Computed values

HSE06 hybrid DFT predicts that C<sub>12</sub>H<sub>2</sub>F<sub>8</sub>N<sub>2</sub> (P2<sub>1</sub>/c) has a calculated direct band gap of 2.87 eV and a calculated band gap with SOC of 2.81 eV.

r2SCAN meta-GGA predicts that the ruthenium tin silicide Ru<sub>2</sub>SnSi (P4/mmm) has a ruthenium 4d density of states at the Fermi energy per eV per ruthenium atom of 0.35, a tin 5s density of states at the Fermi energy per eV per tin atom of 0.073, a tin 5p density of states at the Fermi energy per eV per tin atom of 0.13 and a silicon 3p density of states at the Fermi energy per eV per silicon atom of 0.070.

r2SCAN meta-GGA gives NiPtGa<sub>6</sub> intermetallic (C2/m) a worst-axis ρ<sub>0λ</sub> of 13.1 ×10⁻¹⁶ Ω m².

r2SCAN meta-GGA predicts that the lanthanum nickel silver silicide La<sub>2</sub>Ni<sub>4</sub>AgSi<sub>3</sub> (P-4m2) has a formation energy per atom of -0.59 eV/atom.

r²SCAN+rVV10 shifted to the HSE06 gap gives PtH<sub>14</sub>C<sub>10</sub>O<sub>4</sub> (P-1) an index of refraction at 55° to the a-axis for a wavelength of 589 nm of 1.61, a refractive index at 18° from [001] at a wavelength of 589 nm of 1.97 and a refractive index n at 29° from [010] (λ = 589 nm) of 1.98.

r2SCAN meta-GGA predicts that Sc3MnIn3Ge2 (P-62m) has an avg. Bader charge (Sc) of 1.48 e, an avg. Bader charge (Mn) of -0.36 e, an avg. Bader charge (In) of -0.35 e and an avg. Bader charge (Ge) of -1.53 e.

HSE06 hybrid DFT gives C<sub>16</sub>H<sub>12</sub>N<sub>2</sub>NiO<sub>5</sub> (P-1) a calculated band gap of 3.56 eV.

r²SCAN+rVV10 gives Ag5CdCl12 (P-1) a m*<sub>DOS</sub> (electrons) of 13 m0, a conduction band effective density of states N<sub>c</sub> at room temperature of 1.1e+21 per cm³, a splitting between the lowest CB and the next like-spin CB of 0.04 eV, an effective mass (holes) of 16 m0, an in-plane hole mass of 13 m0 and a DOS effective mass m*<sub>DOS</sub> (holes) of 11 m0.

r²SCAN+rVV10 gives Nb2Sb2S7 (Imm2) a Nb–S nearest-neighbor distance of 2.40 Å and a Sb–S nearest-neighbor distance of 2.48 Å.

r2SCAN meta-GGA gives La<sub>2</sub>NiCu<sub>3</sub> intermetallic (Pmm2) a plasma frequency ω<sub>p</sub> of 4.54 eV, an rms band velocity at the Fermi level of 4.57 ×10⁵ m/s, a λ × ρ<sub>0</sub> of 11.8 ×10⁻¹⁶ Ω m², a lowest plasma frequency ω<sub>p</sub> of 3.83 eV, a largest principal value of ω<sub>p</sub> of 5.02 eV and a ρλ along the most favorable axis of 9.89 ×10⁻¹⁶ Ω m².

r2SCAN meta-GGA gives MgAgAu intermetallic (Cmcm) an imaginary dielectric function ε<sub>2</sub> (interband only) at 3 eV of 5.6 and an imaginary dielectric function ε<sub>2</sub> (interband only) at 5 eV of 3.8.

r²SCAN+rVV10 gives C<sub>3</sub>F<sub>4</sub> (Pbcn) a c-axis hole effective mass of 2.5 m0 and a hole effective mass along [010] of 8.0 m0.

r2SCAN meta-GGA gives Ca<sub>3</sub>Mg<sub>2</sub>Pd<sub>3</sub> intermetallic (P6<sub>3</sub>/mcm) a worst-axis ρ<sub>0λ</sub> of 26.0 ×10⁻¹⁶ Ω m².

r²SCAN+U predicts that the silver cobalt fluoride AgCoF<sub>4</sub> (P2<sub>1</sub>/c) has a mean Ag Bader volume of 18.2 Å³, a mean Co Bader volume of 7.4 Å³ and a mean F Bader volume of 12.5 Å³.

r²SCAN+rVV10 predicts that the cesium potassium protactinium sulfide Cs<sub>2</sub>KPaS<sub>4</sub> (P2/m) has a single-crystal elastic constant C46 of 4.8 GPa.

r2SCAN meta-GGA gives CaLa3Sn12 (P4/mmm) a DOS at E<sub>F</sub> with SOC of 0.59 per eV per atom.

HSE06 hybrid DFT gives the thallium titanium tungsten oxide Tl<sub>2</sub>TiW<sub>3</sub>O<sub>12</sub> (C2) a calculated direct band gap of 4.27 eV, a calculated band gap with SOC of 4.16 eV and a calculated direct band gap with SOC of 4.16 eV.

r2SCAN meta-GGA gives MgAu<sub>8</sub>Al<sub>2</sub> intermetallic (C2/m) an imaginary dielectric function ε<sub>2</sub> (interband only) at 3 eV of 8.2 and an imaginary dielectric function ε<sub>2</sub> (interband only) at 5 eV of 4.4.

r2SCAN meta-GGA gives ZrMnPt<sub>6</sub> intermetallic (P4/mmm) a mean Zr Bader volume of 11.2 Å³, a mean Mn Bader volume of 9.9 Å³ and a mean Pt Bader volume of 17.3 Å³.

r2SCAN meta-GGA predicts that spinel CdAl<sub>2</sub>S<sub>4</sub> (Fd-3m) has a cadmium 4d occupation number per atom of 10, a mean energy of the filled cadmium 4d states measured from the valence band edge of -7.62 eV, an aluminum 3p occupation number per atom of 1.7, a sulfur 3p occupation number per atom of 4.8 and a mean energy of the filled sulfur 3p states measured from the valence band edge of -2.29 eV.

r²SCAN+rVV10 predicts that the sodium thallium gallium iodide Na<sub>2</sub>Tl<sub>3</sub>GaI<sub>6</sub> (C2/m) has an absolute value of the nuclear quadrupole coupling constant of gallium of 1.86 MHz and a highest nuclear quadrupole resonance frequency of gallium of 0.932 MHz.

r²SCAN+rVV10 predicts that Sr<sub>2</sub>SnSeS<sub>3</sub> (Ama2) has a single-crystal elastic constant C44 of 13.6 GPa, a single-crystal elastic constant C55 of 13.3 GPa and a single-crystal elastic constant C66 of 21.5 GPa.

r²SCAN+rVV10 predicts that RbAgIBr<sub>6</sub> (Imm2) has a CB effective mass m<sub>n</sub>* within the layers of 1.6 m0, a m*<sub>DOS</sub> (electrons) of 2.1 m0, a conduction band effective density of states N<sub>c</sub> at room temperature of 7.7e+19 per cm³, a splitting between the lowest CB and the next like-spin CB of 0.77 eV, an effective mass (holes) of 3.5 m0 and an in-plane hole mass of 3.0 m0.

r2SCAN meta-GGA predicts that the titanium tantalum antimonide TiTaSb (I4/mmm) has an antimony 5p occupation number per atom of 3.7 and an antimony 5p band centre (filled states only, Fermi level at zero) of -4.00 eV.